First-principles data

formula; case; method; remark; result
Q³ α-cristobalite SiO2(101) surface (4.9 SiOH nm⁻²); "band of the bend of OH bonded to Si (mixed with the Si-O stretch of OH bonded to Si; motion of the slab's own bonds; 3 modes per cell) at the reacting site after the step O-H* + HfBr4 → O-HfBr3* + HBr, 1.6 nm² cell"; PBEsol; "such values missed their lab check in r2SCAN+rVV10; the product may have lower forms; less sure, as it couples to atoms that were held"; mean harmonic wavenumber weighted by IR intensity 861 cm^-1
6-atom zinc cluster on an unsupported MoS2 monolayer with one out of 16 upper-layer S atoms missing; lowest form found, unreacted with the surface; PBEsol; "the same calculation in r2SCAN+rVV10 missed its lab check; a larger cell may hold a lower, longer shape"; "formation energy per metal atom (reference: bulk metal) 0.68 eV; cohesive energy per atom of the adsorbed cluster, including its bonding to the surface, vs. free atoms (positive = bound) 0.91 eV"